cubic AgAlLaY (space group F-43m, no. 216) was studied in PET-OMAD-S (machine-learned potential), where its average volume per atom equals 24.9 Å³/atom.

cubic PtSe (space group Fm-3m, no. 225) was studied in BEEF-vdW, where its average volume per atom equals 19.0 Å³/atom.